DFT results

Task: estimate the r²SCAN result for Ba2CaB6O12 (space group R-3, rhombohedral).
Answer: enthalpy of formation -2.92 eV per atom

Task: estimate the r²SCAN result for IrAgIn4 (space group I4/mcm, tetragonal).
Answer: magnetization M 0.00 Bohr magnetons per atom

Q: What does r²SCAN give for Hg9Te8 (space group P3m1, trigonal)?
A: The mean atomic volume is 35.5 A^3/atom.

Q: What does r²SCAN give for rubidium copper trichloride (space group Pbcn, orthorhombic)?
A: The maximum atomic magnetic moment μ_max is 0.58 Bohr magnetons, the net magnetization is 0.00 T and the ferromagnetic stabilization energy relative to the lowest competing magnetic order is -3 meV per magnetic atom.